First-principles data

RPBE ΔSCF on r2SCAN+rVV10 geometries run on pristine NiSi(010) in the Pnma setting with b as the smallest lattice parameter, surface Ni atom (bonded to 4 Si, and to O of the adsorbate; 0.1 Å above the adsorbate-free surface's top heavy atom) beside intact adsorbed CF3COOH, areal coverage of 0.89 per square nanometer (remark: its lab check passed, but had no case like this; the thin slab distorts; the surface is metastable, as it has a lower form; at best metastable, as a reacted form is lower) finished: XPS chemical shift of Ni 2p3/2 from the substrate component = -0.95 eV